When cubic ScCo3Al4 in Im-3m, No. 229 is calculated with GGA-PBEsol (remark: doubtful: the cell and its end members may not have kept one structure), the ΔH_mix relative to ScAl (Pm-3m) and CoAl (Pm-3m) is 353.1 meV/atom.